Computed values

formula & space group & functional & remark & result \\
\hline
beta-FeB & Pnma & B3LYP & - & elastic constant C33 254 GPa; elastic constant C44 114 GPa; elastic constant C66 108 GPa \\
platinum(IV) selenide & P-3m1, no. 164 & RPBE & it relaxed far from the starting structure & highest phonon at Γ with LO-TO splitting 219 cm⁻¹ \\